Simulation summary

According to HSE06+D3(BJ), trigonal ZrMo2S8 (zirconium molybdenum sulfide) (P-3m1, #164) has a theoretical lowest direct bandgap of 1.145 eV. According to DFT-r2SCAN, HfGe2SiO8 (Pmmn) has a theoretical lowest direct bandgap of 2.749 eV.